First-principles data

formula & space group & case & functional & calculated band-gap energy [eV] \\
\hline
SnGeBi$_4$Te$_8$ & Cm, #8 & under uniaxial strain of +3% in the [010] direction & r2SCAN+rVV10 & 0.19 \\